First-principles data

formula  space group  functional  mean atoms-in-molecules (AIM) charge on Sc [e]  mean atoms-in-molecules (AIM) charge on O [e]  mean atoms-in-molecules (AIM) charge on F [e]
ScOF  Fddd  r2SCAN  2.17  -1.36  -0.80